First-principles data

VLaBaKO<sub>5</sub> in P4/n was studied in r2SCAN, where its density ρ equals 5.28 g/cc, its formation energy ΔE<sub>cp</sub> relative to the most competing phases equals 141 meV atom⁻¹ and its cohesive energy equals 5.71 eV atom⁻¹.